Simulation summary

CH3NCH2 on Al-terminated D0₂₃-ZrAl3(110) was studied in detailed balance with unit sticking on r²SCAN+rVV10//rev-vdW-DF2 (remark: the same calculation in rev-vdW-DF2 missed its lab check on binding energies), where its log10 of the rate constant for desorption in s⁻¹ at 200 °C equals 0.8, its log10 of the rate constant for desorption in s⁻¹ at 300 °C equals 3.8 and its log10 of the rate constant for desorption in s⁻¹ at 400 °C equals 5.9.
dissociation of adsorbed Si3H8 into adsorbed SiH3SiH2 and SiH3 on the Si-terminated (112) surface of tetragonal WSi2 carrying 4.8 CH3 per nm² (1.24 nm² cell) was studied in harmonic transition-state theory on RPBE//rev-vdW-DF2 (remark: the barrier may be too high, as the path starts above the reactants' lowest state; the layer rearranges into a higher form than its reference, and a lower one may exist; DFT didn't follow the whole path), where its log10 of the unblocked reaction probability per gas-surface encounter at 300 °C (no blocking by the layer) equals -31.1.
Within DFT (r2SCAN), an O atom (bonded to 3 In and 1 Ga; 2.80 Å from the defect) at an O vacancy (charge 0; the missing O was bonded to 3 In and 1 Ga; nearest metals In at 1.5 Å, In at 2.4 Å, Ga at 2.5 Å, In at 2.6 Å and In at 2.8 Å) in non-crystalline In-Ga oxide of metal composition In:Ga = 3:1 (remark: such values missed their lab check; a learned potential made the glass; it may ionize in a larger cell; includes a lasting rearrangement of the glass; the sign means little, as η is near 1) is found to have an electric quadrupole coupling constant C_Q of the O-17 nucleus of -2.80 MHz and a η_Q of 0.93.
Within DFT (r2SCAN), an O atom (bonded to 1 In and 2 Ga; to 2 In and 2 Ga without the defect; 2.17 Å from the defect) at an O vacancy (charge 0; the missing O was bonded to 2 In and 2 Ga; nearest metals In at 1.9 Å, Ga at 1.9 Å, Ga at 2.4 Å, In at 2.4 Å and In at 3.6 Å) in amorphous In-Ga-Zn oxide (In:Ga:Zn = 2:3:1) (remark: not checked against measurements; a learned potential made the glass; with the core hole its sign may differ) is found to have an initial-state O 1s binding energy relative to the average for oxygen in the defect-free film of -0.28 eV and an initial-state oxygen 1s core-electron binding energy minus that of the same atom without the defect of 0.18 eV.
Within r²SCAN+rVV10, Ce substituting for Ge in cristobalite-like germanium(IV) selenide (I-42d) (remark: this charge state isn't settled) is found to have a nearest-neighbour Ce–Se distance, charge state -3 of 2.83 Å and a magnitude of the Ce displacement from its lattice site for defect charge -3 of 0.32 Å.
Within PBE0-D3(BJ)/SMD//B3LYP-D4, the aqueous cleavage of the Si-Cl bond of Si(SiH3)3-Cl (a cluster model of silicon after a halogen's etch) by OH⁻ (6 further explicit waters, etchant at 1 mol/L, an alternative to the lowest path found, associative path) (remark: this method missed its lab check; rough, as a constrained structure stands in for a saddle) is found to have a largest free energy barrier at 25 °C measured from the reactants or any preceding minimum of 33.9 kJ mol⁻¹.
the entrance complex for the Si(OCH2)(OCH3)3 + OH abstraction channel of the gas-phase O + Si(OCH3)4 reaction (triplet) was studied in ωB97M-V//ωB97X-D3(BJ) (remark: not checked against measurements), where its 298 K enthalpy referenced to the isolated reactants equals -8.4 kJ mol⁻¹.
Pt substitutional at the Se site of freestanding single-layer InSe was studied in hybrid DFT (HSE06) (remark: a hybrid suits the metal reservoir poorly; a lower bound, as the guest's own compounds aren't counted; not checked against measurements), where its formation energy of the neutral defect under In-rich conditions, with μ_Pt referenced to fcc Pt equals 0.81 eV and its formation energy of the neutral defect under Se-rich conditions, with μ_Pt referenced to fcc Pt equals 2.11 eV.